First-principles data

| formula | space group | system | functional | remark | result | observed |
|---|---|---|---|---|---|---|
| ThNTe | P4/nmm | - | PBEsol | - | formation energy per atom -1.40 eV atom⁻¹ | - |
| Rb4RaSrAg2 | R3m | - | r2SCAN+rVV10 | - | ρ_calc 2.88 g/cm³; signed distance to the hull of all other phases (positive above) 42 meV atom⁻¹; atomisation energy per atom 1.73 eV atom⁻¹; DOS at E_F 0.66 per eV per atom | - |
| PbGe3Te4 | R3m | - | r2SCAN, averaged at 300 K | - | ⟨m_h*⟩ 0.31 mₑ | - |
| BaMgIn3 | I-4m2 | - | r2SCAN | - | formation energy per atom -0.50 eV atom⁻¹ | - |
| LiBiO2 | P2/c | - | HSE06 | - | calculated E_g^dir 3.50 eV | - |
| anti-Ruddlesden-Popper Ca4Sb2O | I4/mmm | - | r2SCAN | - | formation energy per atom -1.86 eV atom⁻¹ | - |
| CsAsSe2 | C2/m | - | the Bethe-Salpeter equation (on r2SCAN's bands) | - | S_1 exciton binding energy (BSE) 1.599 eV; energy of the first bright exciton relative to the lowest singlet exciton 763 meV; first bright exciton's total oscillator strength 0.47 per nm³; oscillator strength of the first bright exciton along its strongest polarization direction 1.4 per nm³; singlet–triplet exchange splitting of the lowest exciton 441.7 meV | - |
| Zr4CN3 | R-3m | wavelength: 800, thickness: 10 | PBEsol, for the best-conducting or the mean polarisation | above a zero of ε1 at 2.56 eV that is too damped to count | ħω_p of the lowest plasmon (most conductive polarisation or polarisation average) 14.95 eV | - |
| NaZnGaN2 | P3m1 | - | r2SCAN | - | formation energy per atom -0.30 eV atom⁻¹ | - |
| LiBaCd3P3 | R3m | - | the Wannier-Mott model (on r2SCAN's masses and permittivity) | - | exciton radius in the hydrogenic Wannier-Mott model 50.4 Å; exciton binding energy E_b (Wannier–Mott model) 0.014 eV | - |
| BiScF6 | R-3 | - | r2SCAN | - | mean atomic volume 17.6 Å³/atom | - |
| tungstia (WO3) | R3c | - | r2SCAN, of the electrons alone | - | birefringence 0.102; RI 2.351 | WO3 (P21/c): size of the birefringence 0.42 (single crystal, 298 K, maximum birefringence, modified Chaulnes method), refractive index 2.5 (single crystal, 298 K, mean of principal indices, modified Chaulnes method) |